crystal & case & method & remark & result \\
\hline
gaseous HfCl3(OAc)⁺ & doublet, cation of: (acetato)trichlorohafnium & ωB97X-D3(BJ) & - & Hirshfeld charge q(Hf) 0.85 e; least positive Hirshfeld charge at a single Cl center -0.07 e; most positive chlorine Hirshfeld atomic charge 0.08 e; Hirshfeld charge on the acetato ligand 0.05 e; spin population (Hirshfeld) of the hafnium atom 0.00; lowest Hirshfeld atomic spin density among the Cl atoms 0.00 \\
gaseous Hf(NHMe)(OMe)3⁻ & doublet, anion of: trimethoxo(methylamido)hafnium & ωB97X-D3(BJ) & the ion is at best metastable & Hirshfeld charge q(Hf) 0.43 e; Hirshfeld charge on the methylamido ligand -0.31 e; algebraically smallest sum of Hirshfeld atomic charges over one CH₃O ligand -0.40 e; maximum methoxo ligand charge (Hirshfeld) -0.35 e; spin population (Hirshfeld) of the hafnium atom 0.73; Hirshfeld spin population on the methylamido ligand 0.03 \\
gaseous HfCl3(OCH2CF3)⁻ & doublet, anion of: trichloro(2,2,2-trifluoroethoxo)hafnium & ωB97X-D3(BJ) & - & Hirshfeld charge q(Hf) 0.41 e; least positive Hirshfeld charge at a single Cl center -0.35 e; most positive chlorine Hirshfeld atomic charge -0.34 e; Hirshfeld charge on the 2,2,2-trifluoroethoxo ligand -0.38 e; spin population (Hirshfeld) of the hafnium atom 0.87; Hirshfeld spin density on each chlorine atom 0.03 \\
gaseous HfH2F2⁻ & doublet, anion of: difluorodihydridohafnium & ωB97X-D3(BJ) & - & Hirshfeld charge q(Hf) 0.22 e; net charge on each H atom from Hirshfeld population analysis -0.26 e; net charge on each F atom from Hirshfeld population analysis -0.35 e; spin population (Hirshfeld) of the hafnium atom 0.91; Hirshfeld spin density on each hydrogen atom 0.03; Hirshfeld spin density on each fluorine atom 0.02 \\
gaseous Hf(SiCl3)Cl3⁺ & doublet, rearranged, cation of: trichloro(trichlorosilyl)hafnium & ωB97X-D3(BJ) & - & Hirshfeld charge q(Hf) 0.65 e; spin population (Hirshfeld) of the hafnium atom 0.01 \\
gaseous HfCl(NMe2)2⁺ & singlet, cation of: chlorobis(dimethylamido)hafnium & ωB97X-D3(BJ) & - & Hirshfeld charge q(Hf) 0.97 e; Hirshfeld charge q(Cl) -0.14 e; algebraically smallest sum of Hirshfeld atomic charges over one N(CH₃)₂ ligand 0.07 e; highest sum of Hirshfeld atomic charges within one dimethylamido ligand 0.10 e \\
gaseous HfFCl3⁺ & doublet, cation of: trichlorofluorohafnium & ωB97X-D3(BJ) & - & Hirshfeld charge q(Hf) 0.99 e; Hirshfeld charge q(F) -0.19 e; least positive Hirshfeld charge at a single Cl center -0.05 e; most positive chlorine Hirshfeld atomic charge 0.13 e; spin population (Hirshfeld) of the hafnium atom 0.00; spin population (Hirshfeld) of the fluorine atom 0.00 \\
gaseous HfCl(NH2)2 & name: diamidochlorohafnium & ωB97X-D3(BJ) & - & Hirshfeld charge q(Hf) 0.58 e; Hirshfeld charge q(Cl) -0.25 e; Hirshfeld charge on each NH2 ligand -0.16 e; spin population (Hirshfeld) of the hafnium atom 0.94; spin population (Hirshfeld) of the chlorine atom 0.02; spin population per NH2 ligand (Hirshfeld) 0.02 \\
gaseous HfCl3(NMe2)⁺ & doublet, cation of: trichloro(dimethylamido)hafnium & ωB97X-D3(BJ) & - & Hirshfeld charge q(Hf) 0.78 e; net charge on each Cl atom from Hirshfeld population analysis -0.10 e; sum of Hirshfeld atomic charges in the dimethylamido ligand 0.51 e; spin population (Hirshfeld) of the hafnium atom 0.03; Hirshfeld spin density on each chlorine atom 0.01; Hirshfeld ρ$_{spin}$(NMe₂) 0.94 \\
gaseous Hf(CF3)Cl3⁺ & doublet, rearranged, cation of: trichloro(trifluoromethyl)hafnium & ωB97X-D3(BJ) & - & Hirshfeld charge q(Hf) 0.77 e; least positive Hirshfeld charge at a single Cl center -0.08 e; most positive chlorine Hirshfeld atomic charge 0.09 e; spin population (Hirshfeld) of the hafnium atom 0.01; lowest Hirshfeld atomic spin density among the Cl atoms 0.00; highest Hirshfeld-partitioned spin population at a single Cl center 0.51 \\
gaseous HfF4⁺ & doublet, cation of: hafnium tetrafluoride & ωB97X-D3(BJ) & - & Hirshfeld charge q(Hf) 1.38 e; least positive Hirshfeld charge at a single F center -0.19 e; most positive fluorine Hirshfeld atomic charge -0.01 e; spin population (Hirshfeld) of the hafnium atom -0.02; lowest Hirshfeld atomic spin density among the F atoms 0.00; highest Hirshfeld-partitioned spin population at a single F center 0.51 \\
gaseous HfBr(NMe2)⁻ & doublet, anion of: bromo(dimethylamido)hafnium & ωB97X-D3(BJ) & - & Hirshfeld charge q(Hf) -0.17 e; Hirshfeld charge q(Br) -0.42 e; sum of Hirshfeld atomic charges in the dimethylamido ligand -0.41 e; spin population (Hirshfeld) of the hafnium atom 0.97; spin population (Hirshfeld) of the bromine atom 0.01; Hirshfeld ρ$_{spin}$(NMe₂) 0.02 \\
gaseous Hf(NMe2)2(OH)⁺ & singlet, cation of: bis(dimethylamido)(hydroxo)hafnium & ωB97X-D3(BJ) & - & Hirshfeld charge q(Hf) 1.04 e; algebraically smallest sum of Hirshfeld atomic charges over one N(CH₃)₂ ligand 0.03 e; highest sum of Hirshfeld atomic charges within one dimethylamido ligand 0.07 e; Hirshfeld charge on the OH ligand -0.14 e \\
gaseous HfCpMe3⁺ & doublet, cation of: (cyclopentadienyl)trimethylhafnium & ωB97X-D3(BJ) & - & Hirshfeld charge q(Hf) 0.73 e; Hirshfeld charge on the Cp ligand 0.20 e; Hirshfeld charge q of the least positively charged methyl ligand -0.12 e; max. Hirshfeld charge on one Me ligand 0.32 e; spin population (Hirshfeld) of the hafnium atom 0.15; Cp spin population (Hirshfeld) 0.03 \\
gaseous HfCl3(OtBu) & name: (tert-butoxo)trichlorohafnium & ωB97X-D3(BJ) & - & Hirshfeld charge q(Hf) 0.69 e; net charge on each Cl atom from Hirshfeld population analysis -0.20 e; Hirshfeld charge q(OtBu) -0.09 e \\
gaseous HfF2(OH) & name: difluoro(hydroxo)hafnium & ωB97X-D3(BJ) & - & Hirshfeld charge q(Hf) 0.78 e; net charge on each F atom from Hirshfeld population analysis -0.29 e; Hirshfeld charge on the OH ligand -0.20 e; spin population (Hirshfeld) of the hafnium atom 0.96; Hirshfeld spin density on each fluorine atom 0.01; Hirshfeld spin on the coordinated OH group 0.01 \\
gaseous HfF3⁻ & singlet, anion of: hafnium trifluoride & ωB97X-D3(BJ) & - & Hirshfeld charge q(Hf) 0.04 e; net charge on each F atom from Hirshfeld population analysis -0.35 e \\
gaseous HfOF2⁺ & doublet, cation of: difluorooxohafnium & ωB97X-D3(BJ) & - & Hirshfeld charge q(Hf) 1.49 e; Hirshfeld charge q(O) -0.13 e; net charge on each F atom from Hirshfeld population analysis -0.18 e; spin population (Hirshfeld) of the hafnium atom 0.05; spin population (Hirshfeld) of the oxygen atom 0.93; Hirshfeld spin density on each fluorine atom 0.01 \\
gaseous HfH(NMe2)2⁻ & singlet, anion of: bis(dimethylamido)hydridohafnium & ωB97X-D3(BJ) & - & Hirshfeld charge q(Hf) 0.02 e; Hirshfeld (stockholder) charge of the terminal H directly attached to the central Hf -0.26 e; algebraically smallest sum of Hirshfeld atomic charges over one N(CH₃)₂ ligand -0.41 e; highest sum of Hirshfeld atomic charges within one dimethylamido ligand -0.35 e \\
gaseous HfF2(NMe2) & name: (dimethylamido)difluorohafnium & ωB97X-D3(BJ) & - & Hirshfeld charge q(Hf) 0.71 e; net charge on each F atom from Hirshfeld population analysis -0.30 e; sum of Hirshfeld atomic charges in the dimethylamido ligand -0.11 e; spin population (Hirshfeld) of the hafnium atom 0.95; Hirshfeld spin density on each fluorine atom 0.01; Hirshfeld ρ$_{spin}$(NMe₂) 0.03 \\
gaseous Hf(NH2)(NMe2)⁻ & doublet, anion of: amido(dimethylamido)hafnium & ωB97X-D3(BJ) & more diffuse functions might bind the anion more & Hirshfeld charge q(Hf) -0.25 e; Hirshfeld charge of the amido ligand -0.34 e; sum of Hirshfeld atomic charges in the dimethylamido ligand -0.41 e; spin population (Hirshfeld) of the hafnium atom 0.97; sum of Hirshfeld atomic spin populations over the amido ligand 0.00; Hirshfeld ρ$_{spin}$(NMe₂) 0.02 \\
gaseous HfCl(OMe)⁻ & doublet, anion of: chloro(methoxo)hafnium & ωB97X-D3(BJ) & - & Hirshfeld charge q(Hf) -0.22 e; Hirshfeld charge q(Cl) -0.41 e; Hirshfeld partial charge on the methoxido ligand -0.36 e; spin population (Hirshfeld) of the hafnium atom 0.99; spin population (Hirshfeld) of the chlorine atom 0.01; Hirshfeld spin pop. on OMe 0.00 \\
gaseous HfMe⁺ & singlet, cation of: methylhafnium & ωB97X-D3(BJ) & - & Hirshfeld charge q(Hf) 1.00 e; Hirshfeld charge of the methyl ligand 0.00 e \\
gaseous Hf(O)H2⁺ & doublet, rearranged, cation of: dihydridooxohafnium & ωB97X-D3(BJ) & - & Hirshfeld charge q(Hf) 1.15 e; Hirshfeld charge q(O) -0.30 e; least positive Hirshfeld charge at a single H center -0.11 e; most positive hydrogen Hirshfeld atomic charge 0.26 e; spin population (Hirshfeld) of the hafnium atom 0.98; spin population (Hirshfeld) of the oxygen atom 0.01 \\